Simulation summary

Calculations on a neutral Sr vacancy in Sr23SiO24 (Pm) (Sr-rich) with r²SCAN yield an E_form of -0.18 eV.

Calculations on KCa₂₃Zr₃TaO₃₂ (Cm) with r2SCAN0 yield a volume of 14.4 Å^3/atom.

With r2SCAN+rVV10, we obtain for CsGaTe₂ (I4/mcm) a total magnetic moment per atom of 0.00 Bohr magnetons per atom.

With r²SCAN, we obtain for a (01-11)-oriented surface of Na₃Ge₃TaSi₂O₁₄ (P321) (remark: perhaps lowered by a distortion) a surface formation energy of 1.18 J m-2.

With r²SCAN, we obtain for Nd₂ScSi₂ (P4/mbm) a shear modulus μ of 56 GPa and a modulus of elasticity of 136 GPa.

Calculations on Hf₂AsTe (P6₃/mmc) with r²SCAN yield a bulk modulus B of 106 GPa.

Calculations on a (100)-oriented surface of LaCoGa (C2/m) with r²SCAN yield a workfunction of 3.06 eV.

Calculations on La₂O(CO₃)₂ (P4₂/m) with HSE06 yield a calculated energy gap of 5.53 eV.

Calculations on HgZn11Ga2Al2S16Cl4 (P-4) with r2SCAN+rVV10 yield a volume of 21.1 Å^3/atom.

With r²SCAN, we obtain for a (100)-oriented surface of MnSi₂ (Cmce) a surface formation energy of 1.77 J m-2.

Calculations on NiAlGe (F-43m) with r²SCAN yield a crystallographic density D_x of 6.02 g/cm³, a ΔE vs. competing phases of 30 meV per atom, an atomization energy per atom of 4.46 eV per atom and a total DOS at the Fermi energy of 0.33 per eV per atom.

With r²SCAN, we obtain for Bi₂ZnO₆ (P4₂/mnm) a crystallographic density D_x of 8.35 g/cm³, a ΔE vs. competing phases of 48 meV per atom, an atomization energy per atom of 3.62 eV per atom and a total DOS at the Fermi energy of 0.04 per eV per atom.

With r2SCAN+rVV10, we obtain for Cs₄Bi₂O₅ (P-1) a total magnetic moment per atom of 0.00 Bohr magnetons per atom.

With r2SCAN+rVV10, we obtain for Sr₄GeTe₂ (Pnma) a crystallographic density D_x of 4.41 g/cm³, a ΔE vs. competing phases of 121 meV per atom and an atomization energy per atom of 3.74 eV per atom.

With r²SCAN, we obtain for a (0001)-oriented surface of Pt₂Bi₃ (R-3) a surface formation energy of 0.59 J m-2.

Calculations on BaSr(O₂)₂ (P2₁/m) with r2SCAN+rVV10 yield a crystallographic density D_x of 5.30 g/cm³, a ΔE vs. competing phases of 42 meV per atom and an atomization energy per atom of 4.69 eV per atom.

With PBEsol, we obtain for VW₃C₄ (P6₃/mmc) a shear modulus μ of 267 GPa and a modulus of elasticity of 649 GPa.

With r²SCAN, we obtain for LiCuMgSiS4 (P21) a crystallographic density D_x of 2.70 g/cm³, a ΔE vs. competing phases of 3 meV per atom and an atomization energy per atom of 4.05 eV per atom.

Calculations on Hg₃(HF)₂(OH)₃F₃ (P2₁) with HSE06 yield a calculated minimum direct band gap of 3.28 eV and a calculated E_g (with SOC) of 3.21 eV.

Calculations on Na₂Sb₂HTe₂O₁₂F (Imm2) with r²SCAN yield a crystallographic density D_x of 4.79 g/cm³ and an atomization energy per atom of 3.92 eV per atom.

With HSE06, we obtain for GaClF₂ (P4/ncc) a calculated energy gap of 3.59 eV.

With r2SCAN+rVV10, we obtain for a (001)-oriented surface of C₁₆H₁₉ (P-1) an ionization potential (IP) of 3.58 eV.

With r2SCAN+rVV10, we obtain for EuIn₃₀SnAs₃₂ (P-43m) a calculated energy gap of 0.00 eV.

Calculations on In₄GaAs₅ (P2₁) with the study of doping limits (r2SCAN, against HSE06's band edges) yield an E_CBM − E_pin for n-type doping of -1.04 eV and an E_F − E_V at the p-type doping limit of -0.68 eV.

With r2SCAN+U, we obtain for Sr₇AgCu₂₄O₃₂ (Cmmm) an E_f of -1.27 eV per atom.

Calculations on Sc₂Zr₁₀Ga₄C₇Br (P6₃/mmc) with r²SCAN yield a total magnetic moment per atom of 0.00 Bohr magnetons per atom.

With r2SCAN+rVV10, we obtain for Li₂HgGeTe₄ (I-42m) a crystallographic density D_x of 5.43 g/cm³, a ΔE vs. competing phases of 18 meV per atom and an atomization energy per atom of 2.75 eV per atom.

With r2SCAN+rVV10, we obtain for TlBaBiTeO₆ (F-43m) a volume of 15.2 Å^3/atom.

With HSE06, we obtain for LiSbO₃ (R-3) a calculated energy gap of 4.88 eV.

Calculations on a (211)-oriented surface of ZnSiAs₂ (P-42c) with r²SCAN yield a surface formation energy of 0.82 J m-2.

Calculations on TlIr3O6 (Cmcm) with r²SCAN yield a bulk modulus B of 67 GPa.

With r²SCAN, we obtain for Hf₁₂O₂₃ (C2) a volume of 11.3 Å^3/atom.